Calculated properties

orthorhombic Ag₂ZnSnS₂Te₂ (#40); r²SCAN (remark: doubtful: it includes the strain energy of another functional's geometry); energy relative to the Fmm2 order: 62.14 meV/atom
tetragonal PbCdSn₂Se₄ (#139); SevenNet-0 (machine-learned potential); lowest optical phonon at the zone centre (negative if imaginary): -56.93 cm⁻¹
orthorhombic Cs₄Cu₂PSb (#38); GW (G0W0 from r2SCAN); computed band gap: 1.8 eV
Ga2Sb2Te5Se (P1); DFT-LDA (remark: doubtful: it includes the strain energy of another functional's geometry); energy of formation: -0.1 eV per atom
orthorhombic Fr₉Bi₂Sb (#71); HSE; volume: 55 Å³ per atom
tetragonal Am₂O₂BrCl (#99); mBEEF (remark: doubtful); density of states within about 0.2 eV of the Fermi level: 1.512 states/eV per atom; spin polarisation near the Fermi level: 100 %
triclinic C₂₀H₁₄MnS₁₀ (#2); rVV10; volume: 13 Å³ per atom
hexagonal Ti₆Sn₂As (#189); PET-MAD-S 1.6 (machine-learned potential); volume: 18 Å³ per atom
rhombohedral WPtNi₂Al₄ (#160), +0.75% uniaxial strain along [11-20]; r2SCAN+rVV10; volume: 13 Å³ per atom
WO3 (Pbcn); HSE; longest distance from O to its first shell of neighbours: 2.033 Å
orthorhombic Au₂AlGaSe₄ (#23); BEEF-vdW (remark: doubtful: it relaxed to a cell whose proportions differ from the given one's by over 8%); hole mass (harmonic mean over directions): 0.403 m_e
rhombohedral In₂B₃NSb₄ (#160); r²SCAN; volume: 21 Å³ per atom